First-principles data

crystal	symmetry	functional	ab-plane electron-phonon resistivity at 300 K [micro-ohm cm]	phonon contribution to the c-axis resistivity at 300 K [micro-ohm cm]	λep	mean free path le of conduction electrons at 300 K [nm]
Ru4TiY3	P4/mmm, no. 123	DFT-r2SCAN	7.425	12.17	0.245	13.24
Sc2NO	R-3m, no. 166	DFT-r2SCAN	10.35	13.48	0.347	10.38